DFT (PBEsol) gives zinc blende ZnS ((001) biaxial strain, ε = +3%) (remark: doubtful) a mean in-plane stress σ∥ (positive = tensile) of 2.325 GPa.